Calculations on the N_C–P_Si complex in 3C-SiC with HSE06 yield an E_bind (p-type limit, E_F = E_v, isolated defects minus complex) of -1.10 eV, an E_bind (E_F = E_v + E_g/2, isolated defects minus complex) of -1.10 eV, an E_bind (n-type limit, E_F = E_c, isolated defects minus complex) of -0.59 eV and an E_bind (neutral pair from neutral constituents, isolated defects minus complex) of -0.59 eV.
With HSE06, we obtain for the Mg_Hf–Cuᵢ complex in monoclinic HfO₂ in P2₁/c an E_bind (Mg_Hf⁰ + Cuᵢ²⁺ ⇌ (Mg_Hf-Cuᵢ)²⁺, isolated defects minus complex) of 0.68 eV, an E_bind (Mg_Hf⁻ + Cuᵢ²⁺ ⇌ (Mg_Hf-Cuᵢ)⁺, isolated defects minus complex) of 2.06 eV, an E_bind (Mg_Hf²⁻ + Cuᵢ²⁺ ⇌ (Mg_Hf-Cuᵢ)⁰, isolated defects minus complex) of 1.95 eV, an E_bind (Mg_Hf²⁻ + Cuᵢ⁺ ⇌ (Mg_Hf-Cuᵢ)⁻, isolated defects minus complex) of 1.22 eV and an E_bind (Mg_Hf²⁻ + Cuᵢ⁻ ⇌ (Mg_Hf-Cuᵢ)³⁻, isolated defects minus complex) of 0.25 eV.